Calculated properties

formula, space group, theory, energy separation between the two highest valence bands [eV]
rhombohedral Rb₂LiGaF₆, R3̄m, DFT-r2SCAN, 0.02